Calculated properties

1. orthorhombic FeLiO$_{4}$Ru (Imma), double counting: following, kelvin: 600: PBEsol+DMFT at 600 K magnetic ions' share of the states at the poorer edge of that gap 63 %